First-principles data

HSE06 on r²SCAN+rVV10 geometries predicts that a substrate-free HfO₂ film with a thickness of 6 cation layers, cut parallel to the (101) plane of the polar Pca21 crystal (polar axis c, with 1 × (OH⁻ added on the positive face and H⁺ added on the negative face) per 36 Å² cell) (remark: not checked against measurements; sensitive to the arrangement of H; the k-mesh can miss a band edge) has an ionization potential (IP) on the positive-polarization side of 6.94 eV, an IP (P⁻ surface) of 6.76 eV, an electron affinity (positive polarization face) of 1.64 eV, an electron affinity E_vac − EC on the side with negative bound polarization charge of 1.46 eV and a computed band gap (counting any surface states) of 5.30 eV.
one-shot HSE06 on r²SCAN+rVV10 orbitals and geometries gives an unsupported 6-cation-layer ZrO₂ (110) slab cleaved from the tetragonal P42/nmc phase (indexed on a 3.6 × 3.6 × 5.2 Å cell, with 1 HF taken up on each face per 26 Å² cell) (remark: this method missed its lab check; it may have no barrier to the lower form; sensitive to the arrangement of H; only metastable; the k-mesh can miss a band edge) an ionization energy from the bulk VBM averaged over both surfaces of 8.77 eV.
one-shot HSE06 on r²SCAN+rVV10 orbitals and geometries gives an unsupported (1̄11) nanosheet comprising 5 cationic layers of m-Hf₀.₅Zr₀.₅O₂ (P21/c) (Hf and Zr in alternate planes, at -1.5% biaxial strain, bare) (remark: this method missed its lab check; the k-mesh can miss a band edge) a bulk-referenced ionization potential on the side with the higher vacuum level of 8.13 eV and an ionization energy from the bulk VBM at the surface with the lower vacuum level of 8.09 eV.